First-principles data

## reaction Ir(CH2CHCHCH2)(Cp)* → Ir(CH2CHCCH2)(Cp)* + H* on Ir(211) precovered with 7.7 O per nm², supercell area of 1.82 nm²
r2SCAN+rVV10//rev-vdW-DF2 results
remark: the same calculation in rev-vdW-DF2 missed its lab check on clean surfaces' barriers; the barrier may be too high, as the path starts above the reactants' lowest state; the clean surface was searched harder than the layer; it binds differently on the clean surface
coverage-induced shift of the transition-state energy from its clean-surface value, both relative to the gas phase: 3.18 eV

## surface reaction Ti(CH<sub>3</sub>)Cl<sub>3</sub>* + H* ⟶ TiCl<sub>3</sub>* + CH<sub>4</sub>* over Al-terminated Al<sub>3</sub>Ti(110) with 17.1 nm⁻² of preadsorbed H, supercell area of 1.4 nm²
rev-vdW-DF2 results
remark: this method missed its lab check on clean surfaces' barriers; the layer rearranges into a higher form than its reference, and a lower one may exist; the search may have missed a lower arrangement of the layer; it binds differently on the clean surface
coverage-induced shift of the transition-state energy from its clean-surface value, both relative to the gas phase: 0.88 eV

## reaction Si2H6* → 2 SiH3* on Co/Si-terminated CoSi(100) precovered with 13.7 Si per nm², supercell area of 1.17 nm²
optB88-vdW//rev-vdW-DF2 results
remark: the same calculation in rev-vdW-DF2 missed its lab check on clean surfaces' barriers; it binds differently on the clean surface
coverage-induced shift of the transition-state energy from its clean-surface value, both relative to the gas phase: 2.13 eV

## the reaction Mo(CH2CHCH2)Cp(CO)2* + O* → Mo(CH2CHCH2)(CO)2* + cyclo[CH(O)CHCHCHCH]* on Mo(321) precovered with 10.8 O per nm², 1.67 nm² cell
RPBE//rev-vdW-DF2 results
remark: the barrier may be far too high, as the path may not begin at the reactant's lowest pose; the clean surface was searched harder than the layer; only an estimate, as no saddle converged; it binds differently on the clean surface; the clean surface's cell may differ in width; the clean surface's value is doubtful
coverage-induced shift of the transition-state energy from its clean-surface value, both relative to the gas phase: 5.54 eV

## the reaction Ru(tmm)(CO)3* → Ru(CH2C(CH)CH2)(CO)3* + H* on Al-terminated RuAl(100) precovered with 1.9 tmm per nm², 1.61 nm² cell, tmm: trimethylenemethane
rev-vdW-DF2 results
remark: this method missed its lab check on clean surfaces' barriers; it binds differently on the clean surface
coverage-induced shift of the transition-state energy from its clean-surface value, both relative to the gas phase: -0.10 eV

## reaction Rh(PF3)* → Rh* + PF3* on Al/Rh-terminated RhAl(110) precovered with 7.9 P per nm², supercell area of 1.01 nm²
RPBE//rev-vdW-DF2 results
remark: the layer has a lower arrangement that the search missed; the surface itself rearranges; counts from the reactant's rearranged layer; the top may be too high, as its layer is in a higher form than the reactant's; the search may have missed a lower arrangement of the layer; the barrier may be too low, as DFT didn't follow the whole path; it binds differently on the clean surface
coverage-induced shift of the transition-state energy from its clean-surface value, both relative to the gas phase: -0.39 eV

## reaction Cu(hfac)(vtms)* → Cu(CF3C(O)CC(CF3)O)(vtms)* + H* on Al-terminated θ-CuAl2(001) precovered with 1.6 hfac per nm², 1.83 nm² cell, hfac: hexafluoroacetylacetonate, vtms: vinyltrimethylsilane, SiC5H12
rev-vdW-DF2 results
remark: this method missed its lab check on clean surfaces' barriers; the surface itself rearranges; the layer rearranges into a higher form than its reference, and a lower one may exist; it binds differently on the clean surface
coverage-induced shift of the transition-state energy from its clean-surface value, both relative to the gas phase: 1.53 eV

## Si<sub>2</sub>Cl<sub>6</sub>* → 2 SiCl<sub>3</sub>* reaction on silicon-terminated NiSi<sub>2</sub>(111) carrying a 5.2 nm⁻² CO precoverage, supercell area of 1.15 nm²
rev-vdW-DF2 results
remark: this method missed its lab check on clean surfaces' barriers; only an estimate, as no saddle converged; the clean surface's value is doubtful; it binds differently on the clean surface
coverage-induced shift of the transition-state energy from its clean-surface value, both relative to the gas phase: -0.05 eV

## Ti(C<sub>6</sub>H<sub>6</sub>)<sub>2</sub>* → Ti(C<sub>6</sub>H<sub>6</sub>)* + C<sub>6</sub>H<sub>6</sub>* on C54-TiSi<sub>2</sub>(111) (Si-terminated) with 7.7 CH<sub>3</sub>/nm² preadsorbed, supercell area of 1.82 nm²
r2SCAN+rVV10//rev-vdW-DF2 results
remark: the same calculation in rev-vdW-DF2 missed its lab check on clean surfaces' barriers; the surface itself rearranges; it binds differently on the clean surface; the clean surface's value is doubtful
coverage-induced shift of the transition-state energy from its clean-surface value, both relative to the gas phase: 1.57 eV

## the reaction AlH3(N(CH3)3)* → AlH3* + N(CH3)3* on Rh(111) precovered with 11.9 Al per nm², 1.01 nm² cell
r2SCAN+rVV10//rev-vdW-DF2 results
remark: the same calculation in rev-vdW-DF2 missed its lab check on clean surfaces' barriers; the barrier may be too high, as the path starts above the reactants' lowest state; the saddle has no imaginary mode on a rigid slab; the surface itself rearranges; the layer rearranges into a higher form than its reference, and a lower one may exist; the search may have missed a lower arrangement of the layer; the clean surface was searched harder than the layer; the saddle is mainly another motion than the bond's breaking; the slab's lower magnetic state isn't used; further bonds break past the saddle
coverage-induced shift of the transition-state energy from its clean-surface value, both relative to the gas phase: 1.20 eV

## surface reaction TaBr<sub>5</sub>* → TaBr<sub>4</sub>* + Br* on silicon-terminated TaSi<sub>2</sub>(10-12) precovered with 6.5 CH<sub>3</sub>/nm², supercell area of 1.53 nm²
rev-vdW-DF2 results
remark: this method missed its lab check on clean surfaces' barriers; the saddle has no imaginary mode on a rigid slab; the surface itself rearranges; the layer rearranges into a higher form than its reference, and a lower one may exist; getting through the layer probably has a higher barrier; it binds differently on the clean surface
coverage-induced shift of the transition-state energy from its clean-surface value, both relative to the gas phase: 1.67 eV

## HCOOH* → CHOH* + O* on Ru(0001) with 1.9 chd per nm², 1.59 nm² cell, chd: 1,3-cyclohexadiene
r2SCAN+rVV10//rev-vdW-DF2 results
remark: the same calculation in rev-vdW-DF2 missed its lab check on clean surfaces' barriers; the clean surface's cell may differ in width
coverage-induced shift of the transition-state energy from its clean-surface value, both relative to the gas phase: 0.26 eV

## MoOCl<sub>4</sub>(ads) → MoOCl<sub>3</sub>(ads) + Cl(ads) on Mo<sub>3</sub>Si(110) (Si termination, H precoverage 14.8 nm⁻²), supercell area of 1.35 nm²
rev-vdW-DF2 results
remark: this method missed its lab check on clean surfaces' barriers; the saddle has no imaginary mode on a rigid slab; the layer rearranges into a higher form than its reference, and a lower one may exist
coverage-induced shift of the transition-state energy from its clean-surface value, both relative to the gas phase: 0.59 eV

## reaction Ni(CH2CHCH2)(Cp)* → Ni(Cp)* + CH2CHCH2* on Al/Ni-terminated NiAl(110) precovered with 4.3 C2H5 per nm², supercell area of 0.94 nm²
RPBE//rev-vdW-DF2 results
remark: the layer rearranges into a higher form than its reference, and a lower one may exist; DFT didn't follow the whole path; the clean surface's value is doubtful; it binds differently on the clean surface
coverage-induced shift of the transition-state energy from its clean-surface value, both relative to the gas phase: 2.06 eV

## CH<sub>3</sub>C(C)O* dissociation to CH<sub>3</sub>CC* + O* on the Si-terminated (011) surface of MnP-type RhSi, axes ordered b < a < c, with a precoverage of 15.2 Si per nm², supercell area of 1.58 nm²
RPBE//rev-vdW-DF2 results
remark: the barrier may be too high, as the path starts above the reactants' lowest state; the surface itself rearranges; the clean surface was searched harder than the layer
coverage-induced shift of the transition-state energy from its clean-surface value, both relative to the gas phase: -0.08 eV

## reaction NiCl2* + Si* → NiCl* + SiCl* on Ni/Si-terminated NiSi(111) precovered with 2.6 Si per nm², supercell area of 1.16 nm²
r2SCAN+rVV10//rev-vdW-DF2 results
remark: the same calculation in rev-vdW-DF2 missed its lab check on clean surfaces' barriers
coverage-induced shift of the transition-state energy from its clean-surface value, both relative to the gas phase: 1.54 eV

## WSi<sub>2</sub>(112) surface reaction WF<sub>6</sub>* → WF<sub>5</sub>* + F* (tetragonal structure, Si-terminated slab, 14.5 at./nm² of preadsorbed Si), supercell area of 1.24 nm²
rev-vdW-DF2 results
remark: this method missed its lab check on clean surfaces' barriers; the search may have missed a lower arrangement of the layer; the saddle is mainly another motion than the bond's breaking; it binds differently on the clean surface; the clean surface's value is doubtful
coverage-induced shift of the transition-state energy from its clean-surface value, both relative to the gas phase: 0.59 eV

## reaction AlI3* → AlI2* + I* on Al/Sc-terminated Al3Sc(111) precovered with 2.5 (MeCp) per nm², supercell area of 2.03 nm²
RPBE//rev-vdW-DF2 results
remark: the surface itself rearranges; may include a further rebuilding of the surface; the clean surface's cell may differ in width
coverage-induced shift of the transition-state energy from its clean-surface value, both relative to the gas phase: 1.62 eV

## splitting of adsorbed CO<sub>2</sub> into adsorbed CO and one O adatom on the Si-terminated (112) face of tetragonal MoSi<sub>2</sub> precovered with oxygen at an areal density of 7.3 atoms/nm², supercell area of 1.24 nm²
RPBE//rev-vdW-DF2 results
remark: the layer has a lower arrangement that the search missed; the surface itself rearranges; counts from the reactant's rearranged layer; the top may be too high, as its layer is in a higher form than the reactant's; may include a further rebuilding of the surface; only an estimate, as no saddle converged
coverage-induced shift of the transition-state energy from its clean-surface value, both relative to the gas phase: 0.67 eV

## reaction SiH2I2* → SiHI2* + H* on Si-terminated PtSi(011) (axes b < a < c) precovered with 3.8 CH2CHCH2 per nm², supercell area of 1.58 nm²
r2SCAN+rVV10//rev-vdW-DF2 results
remark: the same calculation in rev-vdW-DF2 missed its lab check on clean surfaces' barriers; the barrier may be too high, as the path starts above the reactants' lowest state; the layer rearranges into a higher form than its reference, and a lower one may exist; it binds differently on the clean surface
coverage-induced shift of the transition-state energy from its clean-surface value, both relative to the gas phase: 0.86 eV

## step SiCl<sub>4</sub>* → SiCl<sub>3</sub>* + Cl* on O-precovered CsCl-type RuSi(110) (Ru/Si termination, 12.3 O nm⁻²), supercell area of 0.97 nm²
r2SCAN+rVV10//rev-vdW-DF2 results
remark: the same calculation in rev-vdW-DF2 missed its lab check on clean surfaces' barriers; the layer has a lower arrangement that the search missed; the surface itself rearranges; counts from the reactant's rearranged layer; the search may have missed a lower arrangement of the layer; may include a further rebuilding of the surface; only an estimate, as no saddle converged; DFT didn't follow the whole path; the clean surface's value is doubtful
coverage-induced shift of the transition-state energy from its clean-surface value, both relative to the gas phase: 1.47 eV

## bond scission in SiH<sub>3</sub>N(CH<sub>3</sub>)<sub>2</sub>* giving N(CH<sub>3</sub>)<sub>2</sub>* and SiH<sub>3</sub>* on the Si-terminated (10-12) facet of NbSi<sub>2</sub> bearing 13.7 Si adatoms per nm², supercell area of 1.53 nm²
rev-vdW-DF2 results
remark: this method missed its lab check on clean surfaces' barriers; the layer has a lower arrangement that the search missed; the surface itself rearranges; it binds differently on the clean surface
coverage-induced shift of the transition-state energy from its clean-surface value, both relative to the gas phase: 0.99 eV

## reaction Al(CH<sub>3</sub>)<sub>2</sub>Cl* → Al(CH<sub>3</sub>)Cl* + CH<sub>3</sub>* on Al/Ir-terminated IrAl(110) precovered with 2.9 PF<sub>3</sub> per nm², supercell area of 1.02 nm²
r2SCAN+rVV10//rev-vdW-DF2 results
remark: the same calculation in rev-vdW-DF2 missed its lab check on clean surfaces' barriers; the saddle has no imaginary mode on a rigid slab; the clean surface's value is doubtful
coverage-induced shift of the transition-state energy from its clean-surface value, both relative to the gas phase: 0.10 eV